DFT results

With r2SCAN, we obtain for rhombohedral AlPSeZn [R3m] a density of 3.91 g/cm³, an energy above competing phases of 9 meV/atom and a cohesive energy of 3.53 eV/atom.
Calculations on orthorhombic GaMn3V2 [Cmmm] with r2SCAN yield a density of 6.80 g/cm³, an energy above competing phases of 3 meV/atom, a cohesive energy of 3.93 eV/atom and a states at Fermi level of 0.40 per eV per atom.
Calculations on Ruddlesden–Popper Ba3O7Sn2 with r2SCAN yield a density of 6.81 g/cm³, an energy above competing phases of -1 meV/atom and a cohesive energy of 5.26 eV/atom.
With OFR2, we obtain for trigonal AlFe4Ge [P3m1] a density of 7.88 g/cm³ and a states at Fermi level of 0.91 per eV per atom.